Simulation summary

Within r²SCAN, a Zn atom (bonded to 4 O; 3.82 Å from the defect) at interstitial H (charge -1; as H on metal; nearest metals Zn at 1.6 Å, Zn at 1.6 Å, Zn at 2.8 Å, Zn at 2.9 Å and Zn at 3.2 Å) in non-crystalline Ga-Zn oxide of metal composition Ga:Zn = 1:5 (remark: such values missed their lab check; a learned potential made the glass; usually not the lowest form at this charge; includes a lasting rearrangement of the glass) is found to have a C_Q (e²qQ/h) of ⁶⁷Zn of 18.7 MHz and a quadrupole asymmetry parameter η of 0.74.
A Zn atom (bonded to 4 O; 2.88 Å from the defect) at an O vacancy holding two H (charge +2; as one H on metal and a hydroxyl; the missing O was bonded to 1 In and 3 Zn; nearest metals Zn at 1.9 Å, Zn at 2.0 Å, In at 2.2 Å, Zn at 2.2 Å and Zn at 2.8 Å) in non-crystalline In-Zn oxide of metal composition In:Zn = 1:2 was studied in r²SCAN (remark: such values missed their lab check; a learned potential made the glass), where its C_Q (e²qQ/h) of ⁶⁷Zn equals 35.4 MHz and its quadrupole asymmetry parameter η equals 0.05.